{"compound": "Mo2C", "space_group": "Pbcn", "experiment": "formation enthalpy = -52.3 kJ/mol (orthorhombic, 298 K)", "method": "revPBE", "remark": "doubtful: it includes the strain energy of another functional's geometry", "heat of formation [eV per atom]": -0.19}
{"compound": "PtS2Se2Sn", "space_group": "No. 6", "system": "point defect Pt_S× (next to 1 Pt and 2 Sn), 24-atom simulation cell, with respect to the elemental phases", "method": "SevenNet-0 (machine-learned potential)", "remark": "doubtful: it includes the strain energy of another functional's geometry", "formation energy E_f [eV]": 0.20}
{"compound": "Sr2SbPSe6", "system": "sheet", "method": "GGA-PBE", "calculated VBM–CBM gap [eV]": 1.67}
{"compound": "As2BaCu2", "space_group": "No. 139", "system": "(101) surface, slab thickness = 11.8 Å", "method": "MS2", "calculated VBM–CBM gap [eV]": 0.00}
{"compound": "BiNaS2", "space_group": "No. 43", "system": "(100) surface, slab thickness = 10.2 Å", "method": "r²SCAN", "valence band maximum below the vacuum level [eV]": 5.07}
{"compound": "Fe3Y", "space_group": "No. 166", "method": "LAK", "remark": "doubtful: it includes the strain energy of another functional's geometry", "heat of formation [eV per atom]": 0.12}
{"compound": "InGa2Al3N6", "space_group": "Cm", "system": "neutral N vacancy (site 3 of 6), 24-atom cell, from the pure elements", "method": "PET-OMat-S (machine-learned potential)", "formation energy E_f [eV]": 3.57}
{"compound": "Ru4GeSi3", "space_group": "R3", "system": "neutral H interstitial, 32-atom cell, from the pure elements", "method": "r2SCAN+rVV10", "remark": "doubtful: it includes the strain energy of another functional's geometry", "formation energy E_f [eV]": 0.85}